Co1 Cu3 (I4/mmm) by EAM (force field) -> lowest optical phonon frequency at Γ (imaginary shown as negative) 183.1 cm^-1
ordered Al₀.₅Ga₀.₅P₀.₅As₀.₅ (Pmc2₁), at 1.5 GPa by GGA-PBEsol -> lowest optical phonon frequency at Γ (imaginary shown as negative) 65.92 cm^-1
wurtzite aluminum arsenide (P6₃mc) by revPBE -> lowest optical phonon frequency at Γ (imaginary shown as negative) 74.01 cm^-1
fluorite MgF2 (Fm-3m), -1% uniaxial strain along [110] by rSCAN -> lowest optical phonon frequency at Γ (imaginary shown as negative) 252.7 cm^-1
hexagonal La2O3 (P-3m1) by GGA-PBEsol -> lowest optical phonon frequency at Γ (imaginary shown as negative) 104.0 cm^-1
ordered In₀.₅Ga₁.₅O₃ (R3), +2.4% uniaxial strain along [0001] by PET-OMAD-S (machine-learned potential) -> lowest optical phonon frequency at Γ (imaginary shown as negative) 132.5 cm^-1
NbC (P63/mmc) by r²SCAN -> lowest optical phonon frequency at Γ (imaginary shown as negative) 238.4 cm^-1
ordered Ta₀.₅Nb₀.₅N (Imm2) by GGA-PBEsol -> lowest optical phonon frequency at Γ (imaginary shown as negative) 195.9 cm^-1
C1 Ca1 F1 K1 O3 (P6̄m2) by GGA-PBE -> lowest optical phonon frequency at Γ (imaginary shown as negative) 77.00 cm^-1, orientationally averaged electronic relative permittivity εr,∞ 2.393, directionally averaged long-wavelength refractive index 1.547, birefringence n∥ − n⊥ relative to the optic axis -0.128
C1 V4 (Pm3̄m) by PET-MAD-S 1.6 (machine-learned potential) -> lowest optical phonon frequency at Γ (imaginary shown as negative) 188.6 cm^-1
ordered In₀.₅Ga₀.₅S₀.₂₅Se₀.₇₅ (P3m1) by PBE+D3(BJ) -> lowest optical phonon frequency at Γ (imaginary shown as negative) 15.39 cm^-1
Ag1 Co1 Sn1 (I4/mmm) by PET-OMat-S (machine-learned potential) -> lowest optical phonon frequency at Γ (imaginary shown as negative) 62.57 cm^-1
Au (gold) (R3̄m) by EAM (force field) -> lowest optical phonon frequency at Γ (imaginary shown as negative) 40.98 cm^-1
Hg6S2Se3Te (P3m1) by PET-MAD-S 1.6 (machine-learned potential) -> lowest optical phonon frequency at Γ (imaginary shown as negative) 15.20 cm^-1
AlTaO4 (I-4m2), on the lattice of ScTaO4 by MACE-MPA-0 (machine-learned potential) -> lowest optical phonon frequency at Γ (imaginary shown as negative) 103.1 cm^-1
As1 Cl1 Ti1 (P3m1), +3% biaxial strain in the (0001) plane, other dimensions held by optB88-vdW -> lowest optical phonon frequency at Γ (imaginary shown as negative) 108.8 cm^-1
trigonal potassium hexafluorogermanate by GGA-PBEsol (remark: doubtful) -> lowest optical phonon frequency at Γ (imaginary shown as negative) 80.57 cm^-1
ordered Sn₀.₁Si₀.₉ (I4̄m2), -1% uniaxial strain along [001] by PET-MAD-S 1.6 (machine-learned potential) -> lowest optical phonon frequency at Γ (imaginary shown as negative) 77.64 cm^-1
Cu1 Pt1 Ta2 (P4/mmm) by GGA-PBE -> lowest optical phonon frequency at Γ (imaginary shown as negative) 95.05 cm^-1
Ge4 Ni3 Pd1 (Pm) by SevenNet-0 (machine-learned potential) -> lowest optical phonon frequency at Γ (imaginary shown as negative) 64.28 cm^-1
half-Heusler VFeSb, on the lattice of NbFeSb by WC -> lowest optical phonon frequency at Γ (imaginary shown as negative) 180.6 cm^-1
Al1 Ga1 N1 P1 (P3m1), +0.8% biaxial strain in the (0001) plane by r²SCAN -> lowest optical phonon frequency at Γ (imaginary shown as negative) 79.71 cm^-1
Cd1 K2 O6 Se2 (R3̄m), +1% biaxial strain in the (0001) plane by GGA-PBE -> lowest optical phonon frequency at Γ (imaginary shown as negative) -36.14 cm^-1, orientationally averaged electronic relative permittivity εr,∞ 3.145, directionally averaged long-wavelength refractive index 1.773, birefringence n∥ − n⊥ relative to the optic axis -0.222
ordered In₀.₅Ga₀.₅Se₀.₅Te₀.₅ (P6̄m2), +1.2% uniaxial strain along [11-20] by PBE+D3(BJ) -> lowest optical phonon frequency at Γ (imaginary shown as negative) 17.70 cm^-1
fluorite-type cobalt disilicide by GGA-PBE -> lowest optical phonon frequency at Γ (imaginary shown as negative) 324.7 cm^-1
Co2 Rh1 Ta1 (P4/mmm), -0.75% biaxial strain in the (100) plane by GGA-PBE -> lowest optical phonon frequency at Γ (imaginary shown as negative) 135.8 cm^-1
LiGaAsCl (I212121) by GGA-PBE -> lowest optical phonon frequency at Γ (imaginary shown as negative) 48.84 cm^-1
ordered In₀.₅Ga₀.₅Sb (P3m1), +3% uniaxial strain along [1-100], other dimensions held by GGA-PBE -> lowest optical phonon frequency at Γ (imaginary shown as negative) 31.86 cm^-1
ordered W₀.₅Mo₀.₅O₃ (P4mm) by PET-OMAD-S (machine-learned potential) -> lowest optical phonon frequency at Γ (imaginary shown as negative) -164.9 cm^-1
Ge7C (Cm) by GFN1-xTB (tight binding) -> lowest optical phonon frequency at Γ (imaginary shown as negative) -91.43 cm^-1
ordered Ba₀.₅Ca₀.₅Si₂ (P3̄m1) by PET-OMat-S (machine-learned potential) -> lowest optical phonon frequency at Γ (imaginary shown as negative) 101.2 cm^-1
layered hexagonal AlN (P63/mmc) by r2SCAN+D4 -> lowest optical phonon frequency at Γ (imaginary shown as negative) 275.5 cm^-1, orientationally averaged electronic relative permittivity εr,∞ 4.286, directionally averaged long-wavelength refractive index 2.070, birefringence n∥ − n⊥ relative to the optic axis 0.092 [experiment: AlN (P63mc): electronic permittivity 4.6; AlN (wurtzite, P63mc): refractive index 2.1 (at 555 nm, 300 K)]